DFT results

| formula | symmetry | case | theory | ε_zz (z normal to the (0001) plane) [%] |
|---|---|---|---|---|
| Hf3 S3 Se7 Zr2 | P3m1, No. 156 | -0.75% biaxial strain in the (0001) plane | r²SCAN+D3(BJ) | 0.316 |
| Bi1 Sb3 Se1 Te5 | R3m, No. 160 | +2% biaxial strain in the (0001) plane | PBE+D3(BJ) | -2.138 |
| w-BN | P63mc | +3% biaxial strain in the (0001) plane | PBE | -0.313 |
| B1 La1 Pt3 | P6/mmm, No. 191 | +0.8% biaxial strain in the (0001) plane | r²SCAN | -1.265 |